Simulation summary

- ISe2Tl5 (I4/mcm), neutral Se monovacancy (V_Se), 32-atom simulation cell, with respect to the elemental phases: PBEsol formation energy E_f 1.99 eV